First-principles data

Formula  System  Method  Remark  Result
clean Ru(0001) surface  reaction Ti(NMe2)4 → Ti(NMe2)3* + NMe2* (Ti(NMe2)4 = tetrakis(dimethylamido)titanium) at a full inhibitor layer of bis(dimethylamino)dimethylsilane (bound by SiMe2(NMe2)2 → SiC6H17N2* + ½ H2; 1.9 per nm²), 1.57 nm² cell  rev-vdW-DF2//r2SCAN+rVV10  not checked against measurements; a structure isn't fully relaxed; from a constrained structure, not a true saddle; the inhibitors move aside, over an unknown barrier  ΔE_TS (vs. separated reactants) 2.28 eV; activation energy from the adsorbed state 2.82 eV; ΔE_TS = E_TS(with inhibitor) − E_TS(without inhibitor), best site on each surface 4.58 eV
rebonded SB-stepped Si(001)-2×1 surface (otherwise bare)  reaction CH3* + H* → CH4(g) (recombinative desorption) at two neighbouring rebonded atoms at a step's foot (Si-CH3 and Si-H), 4.73 nm² cell  rev-vdW-DF2//r2SCAN+rVV10  r2SCAN+rVV10 missed its lab check on barriers; its electronic state is in doubt; other bonds change too; the steps were kept buckled, though a level form with spins is lower in some methods  E_a,rev (from adsorbed products) 1.22 eV
deposition of Mo(s) from MoCl5(g) and 5/2 CH3CH2OH(g), releasing 5/2 CH3CHO(g) and 5 HCl(g)  -  ωB97M-V with measured sublimation enthalpies  this method missed its lab check  heat of reaction at 298 K (ΔH) 0.76 eV
Hf0.5Zr0.5O2 (polar orthorhombic Pca2₁) doped with Mg on 3.12% of the cation sublattice and charge-balanced by vacancies on 1.56% of O sites  (001) film at +3% biaxial strain, one quasi-random Zr16Hf15MgO63 cell  r2SCAN+rVV10  -  CN_eff(O) 3.2; average bond distance of O to its bonded neighbors 2.146 angstrom